DFT results

crystal & space group & case & functional & remark & substitution energy E$_{sub}$ [eV] \\
\hline
AlGaMgO$_4$ & #12 & substitutional Cd on the Ga site ($\mathrm{Cd_{Ga}}$), 1 of 6 replaced & HSE06 & - & 5.23 \\
6H-FeBaO$_3$ & - & substitutional As on the Fe site ($\mathrm{As_{Fe}}$) (site 2 of 2), 1 of 6 replaced & BEEF-vdW & doubtful: it includes the strain energy of another functional's geometry & -0.34 \\
In5GaAs2Sb4 & Pm & Sn substituting for Sb (site 4 of 4), 1 in 8 & PBEsol & - & 0.03 \\
NbW3Se6Te2 & P3m1 & As substituting for Te (site 1 of 2), 1 in 6 & r2SCAN+rVV10 & - & 0.62 \\
Ti$_4$TaC$_5$ & #87 & substitutional Si on the C site ($\mathrm{Si_{C}}$) (next to 2 Ta and 4 Ti), 1 of 15 replaced & r2SCAN+SOC & doubtful: it includes the strain energy of another functional's geometry & 3.91 \\
C15 Co$_2$Ti & #227 & substitutional Ag on the Co site ($\mathrm{Ag_{Co}}$), 1 of 16 replaced & SOGGA11 & - & 1.72 \\
Sn$_5$SiGe$_6$ & #1 & substitutional Bi on the Sn site ($\mathrm{Bi_{Sn}}$) (next to 3 Ge and 1 Sn), 1 of 10 replaced & r2SCAN+SOC & doubtful: it includes the strain energy of another functional's geometry & 0.85 \\
NbSe$_2$ & #194 & substitutional Ru on the Nb site ($\mathrm{Ru_{Nb}}$) (site 2 of 2), 1 of 16 replaced & r2SCAN+D3(BJ) & - & 1.10 \\
ordered TiPtCuIn$_{0.5}$Al$_{0.5}$ & #115 & substitutional Hf on the Ti site ($\mathrm{Hf_{Ti}}$) (14-fold site), 1 of 8 replaced & MACE-MPA-0 (machine-learned potential) & - & -0.38 \\
TaSi$_2$ & #151 & substitutional Ir on the Si site ($\mathrm{Ir_{Si}}$), 1 of 18 replaced & LDA & doubtful: it includes the strain energy of another functional's geometry & 1.30 \\
HfVGa & I4/mmm & W substituting for V, 1 in 10 & r²SCAN & - & 0.08 \\
famatinite Cu3SbS4 & I-42m & Li substituting for Sb, 1 in 4 & SevenNet-l3i5 (machine-learned potential) & - & -0.35 \\
SnAl$_2$Zr$_5$ & #69 & substitutional Ti on the Zr site ($\mathrm{Ti_{Zr}}$) (14-fold site), 1 of 20 replaced & PET-OMAD-S (machine-learned potential) & - & 0.27 \\
Nb$_5$Ba$_2$O$_9$ & #123 & substitutional Cs on the Ba site ($\mathrm{Cs_{Ba}}$), 1 of 4 replaced & optB88-vdW & doubtful: it includes the strain energy of another functional's geometry & 2.41 \\
GeS & Amm2 & Sn substituting for Ge (4-fold site), 1 in 12 & rVV10 & - & -0.32 \\
L12 SnPd$_3$ & - & substitutional Cr on the Sn site ($\mathrm{Cr_{Sn}}$), 1 of 8 replaced & MS1 & doubtful: it includes the strain energy of another functional's geometry & 1.80 \\
AgCNS & #58 & substitutional Cd on the Ag site ($\mathrm{Cd_{Ag}}$), 1 of 8 replaced & PET-OMat-S (machine-learned potential) & - & -0.47 \\
Zn$_5$CdSeTe$_5$ & #156 & substitutional P on the Se site ($\mathrm{P_{Se}}$), 1 of 4 replaced & PBEsol & - & 1.69 \\
YSi$_2$ & #191 & substitutional Zn on the Si site ($\mathrm{Zn_{Si}}$), 1 of 16 replaced & rVV10 & doubtful: it includes the strain energy of another functional's geometry & -0.80 \\
NbMo3Se6Te2 & P1 & Sb substituting for Se (site 1 of 6), 1 in 12 & LDA & doubtful: it includes the strain energy of another functional's geometry & 1.71 \\
LiCdPSe4 & I-4 & Zn substituting for Li, 1 in 5 & PET-MAD-S 1.6 (machine-learned potential) & - & 1.28 \\
LiBi3O4At2 & C2 & Cl substituting for O, 1 in 12 & MS-PBEl & doubtful: it includes the strain energy of another functional's geometry & 2.43 \\
Sc$_2$MgCSb & #10 & substitutional Si on the C site ($\mathrm{Si_{C}}$), 1 of 6 replaced & PET-OMAD-S (machine-learned potential) & - & 1.97 \\
Pt$_6$VTi & #123 & substitutional Ni on the Pt site ($\mathrm{Ni_{Pt}}$) (next to 8 Pt and 4 V), 1 of 24 replaced & PBEsol & - & 0.33 \\